{"compound": "IrCoFe4", "space_group": "C2/m", "method": "r2SCAN", "mean Bader effective charge QB of Fe [e]": 0.29, "mean Bader effective charge QB of Co [e]": -0.11, "mean Bader effective charge QB of Ir [e]": -1.06}
{"compound": "CuNi2Hf", "space_group": "Pmmn", "method": "r2SCAN", "number of 5d electrons per hafnium atom in filled states": 3.3, "occupied Hf 5d band center relative to the Fermi level [eV]": -2.91, "number of 3d electrons per nickel atom in filled states": 8.9, "occupied Ni 3d band center relative to the Fermi level [eV]": -1.96, "number of 3d electrons per copper atom in filled states": 9.7, "occupied Cu 3d band center relative to the Fermi level [eV]": -3.48}
{"compound": "Ga2Ca3Ge4", "space_group": "C2/m", "method": "r2SCAN", "absorptive part of the interband relative permittivity at 0.5 eV": 12, "absorptive part of the interband relative permittivity at 0.75 eV": 10, "absorptive part of the interband relative permittivity at 1 eV": 13, "absorptive part of the interband relative permittivity at 1.25 eV": 17, "absorptive part of the interband relative permittivity at 1.5 eV": 19, "absorptive part of the interband relative permittivity at 2 eV": 23}
{"compound": "C30H46", "space_group": "P-1", "method": "HSE06", "theoretical min. direct gap [eV]": 5.36, "bandgap calculated with spin–orbit coupling (SOC) [eV]": 5.27}